Simulation summary

crystal	space group	method	remark	result
VFe4AlSi2	R-3m	HSE06+SOC	-	ni(900 K) 1.3e+17 cm^-3
NaCuZrS3	Cmcm	HSE06+SOC	-	ni(600 K) 1.7e+14 cm^-3
La2ZrS5	Pnma	r2SCAN+SOC	-	ni(600 K) 5.7e+13 cm^-3
Hf2N2Se	P63/mmc	HSE06+SOC	-	ni(600 K) 5.3e+13 cm^-3
β-HfNBr	R3̄m, No. 166	r2SCAN+SOC	-	ni(900 K) 3.9e+14 cm^-3
PdBa₂F₆	Cmce, No. 64	r2SCAN+SOC	The holes are so heavy that they may hop rather than move in bands, which the calculation assumes	ni(900 K) 7.2e+15 cm^-3
Ba₄P₂O	Cmce, No. 64	r2SCAN+SOC	The undoped crystal's own electrons and holes change the coefficient by 10 μV/K or more up to 10¹⁸ per cm³ at 900 K, and the second set's often at heavier doping and lower temperature too. Those values hang on the gap, and on giving electrons and holes the same relaxation time. r2SCAN usually makes a gap too narrow. HSE06 gives these bands a gap of 1.58 eV	ni(600 K) 6.7e+14 cm^-3
ZrCoCuS₄	Imma, No. 74	HSE06+SOC	-	ni(600 K) 1.3e+16 cm^-3; ni(900 K) 5.6e+17 cm^-3
PtSi₃P₂	P1, No. 1	r2SCAN+SOC	The undoped crystal's own electrons and holes change the coefficient by 10 μV/K or more up to 10¹⁹ per cm³ at 900 K, and the second set's often at heavier doping and lower temperature too. Those values hang on the gap, and on giving electrons and holes the same relaxation time. r2SCAN usually makes a gap too narrow. HSE06 gives these bands a gap of 1.00 eV	ni(300 K) 1.3e+13 cm^-3
ordered Sr₃Sb₀.₅P₁.₅	P2₁/m, No. 11	HSE06+SOC	-	ni(600 K) 2.2e+14 cm^-3
Ba₃TeS₂	P3̄m1, No. 164	HSE06+SOC	-	ni(900 K) 3e+14 cm^-3
BiSrS₂F	P4/nmm, No. 129	HSE06+SOC	-	ni(300 K) 6.4e+13 cm^-3
Mo₂Sr₃N₆	Imm2, No. 44	HSE06+SOC	-	ni(900 K) 1.1e+15 cm^-3
Ga₂CuAgO₄	P6̄m2, No. 187	r2SCAN+SOC	The undoped crystal's own electrons and holes change the coefficient by 10 μV/K or more up to 10¹⁹ per cm³ at 600 K and up to 10²⁰ at 900 K, and the second set's often at heavier doping and lower temperature too. Those values, of which some even have their sign reversed, hang on the gap, and on giving electrons and holes the same relaxation time. r2SCAN usually makes a gap too narrow. HSE06 gives these bands a gap of 1.64 eV	ni(300 K) 7.6e+14 cm^-3
As₂TeSe₂	C2/m, No. 12	r2SCAN+SOC	The undoped crystal's own electrons and holes change the coefficient by 10 μV/K or more up to 10¹⁸ per cm³ at 600 K and up to 10¹⁹ at 900 K, and the second set's often at heavier doping and lower temperature too. Those values, of which some even have their sign reversed, hang on the gap, and on giving electrons and holes the same relaxation time. r2SCAN usually makes a gap too narrow. HSE06 gives these bands a gap of 0.91 eV	ni(300 K) 3.7e+13 cm^-3
Cs₂GeSe₄	C2/m, No. 12	r2SCAN+SOC	-	ni(900 K) 1.1e+15 cm^-3